{"formula": "ordered Hf0.5Zr0.5Ga3", "sg": "P4/mmm, #123", "xc": "HSE12s", "near-Fermi-level density of states (DOS, window half-width ≈ 0.4 eV) [states/eV per atom]": 0.343}
{"formula": "Zr2InN MAX phase", "xc": "vdW-DF-cx", "near-Fermi-level density of states (DOS, window half-width ≈ 0.4 eV) [states/eV per atom]": 0.400}
{"formula": "Be17Zr2", "sg": "R-3m, #166", "xc": "r²SCAN+SOC", "near-Fermi-level density of states (DOS, window half-width ≈ 0.4 eV) [states/eV per atom]": 0.153}
{"formula": "ScRhIn5", "sg": "P4/mmm, #123", "case": "neutral point defect H_i, 28-atom host supercell", "xc": "hybrid DFT (HSE06)", "near-Fermi-level density of states (DOS, window half-width ≈ 0.4 eV) [states/eV per atom]": 0.270}
{"formula": "CoRh2S4", "sg": "Fd-3m, #227", "case": "point defect As_S, x_As = 12.5%", "xc": "optPBE-vdW", "near-Fermi-level density of states (DOS, window half-width ≈ 0.4 eV) [states/eV per atom]": 0.561}
{"formula": "distrontium copper trioxide", "sg": "Immm, #71", "case": "point defect Bi_Cu, 1 of 5 replaced", "xc": "DFT (PBEsol)", "remark": "doubtful: the average over energy may be far from the value at the Fermi level itself, and can even change the other way", "near-Fermi-level density of states (DOS, window half-width ≈ 0.4 eV) [states/eV per atom]": 0.154}
{"formula": "Ti2In3", "sg": "P4/m, #83", "case": "point defect Zr_Ti, 1 of 12 replaced", "xc": "hybrid DFT (HSE06)", "near-Fermi-level density of states (DOS, window half-width ≈ 0.4 eV) [states/eV per atom]": 0.439}
{"formula": "Nb3B2", "sg": "P4/mbm, #127", "xc": "hybrid DFT (HSE06)", "near-Fermi-level density of states (DOS, window half-width ≈ 0.4 eV) [states/eV per atom]": 0.239}
{"formula": "Hf2FeCu", "sg": "Fm-3m", "xc": "DFT (PBEsol)", "near-Fermi-level density of states (DOS, window half-width ≈ 0.4 eV) [states/eV per atom]": 0.742, "near-E_F spin polarization [%]": 8.72, "maximum local spin moment [Bohr magnetons]": 0.539}
{"formula": "TaSn3SSe7", "sg": "Pm, #6", "xc": "r²SCAN+D3(BJ)", "near-Fermi-level density of states (DOS, window half-width ≈ 0.4 eV) [states/eV per atom]": 0.185}
{"formula": "La2Rh4AgAs3", "sg": "P-4m2", "case": "neutral Ag-on-La antisite, 30-atom cell", "xc": "DFT (PBEsol)", "remark": "doubtful: it relaxed to a cell whose proportions differ from the given one's by over 8%", "near-Fermi-level density of states (DOS, window half-width ≈ 0.4 eV) [states/eV per atom]": 0.536}
{"formula": "AgSn4Sb5", "sg": "I4/mmm", "case": "neutral Sb vacancy (next to 4 Ag and 2 Sn), 50-atom cell", "xc": "DFT (r2SCAN)", "near-Fermi-level density of states (DOS, window half-width ≈ 0.4 eV) [states/eV per atom]": 0.460}
{"formula": "Mg3Ag3Sn", "sg": "P63/m, #176", "case": "neutral point defect V_Sn, 28-atom host supercell", "xc": "HISS", "near-Fermi-level density of states (DOS, window half-width ≈ 0.4 eV) [states/eV per atom]": 0.280}
{"formula": "Nb15Ru", "sg": "Pm-3m, #221", "case": "neutral point defect V_Nb (site 2 of 4), 32-atom host supercell", "xc": "TM", "near-Fermi-level density of states (DOS, window half-width ≈ 0.4 eV) [states/eV per atom]": 1.140}
{"formula": "LiEuPSe4", "sg": "Ama2, #40", "case": "neutral point defect V_Eu, 28-atom host supercell", "xc": "DFT (r2SCAN)", "near-Fermi-level density of states (DOS, window half-width ≈ 0.4 eV) [states/eV per atom]": 0.649, "near-E_F spin polarization [%]": 62.42, "net magnetic moment of the simulation cell (spin only) [Bohr magnetons]": 19.1, "maximum local spin moment [Bohr magnetons]": 6.642}
{"formula": "Sr2Cu3O5", "sg": "Cmmm, #65", "xc": "DFT (r2SCAN)", "near-Fermi-level density of states (DOS, window half-width ≈ 0.4 eV) [states/eV per atom]": 0.258}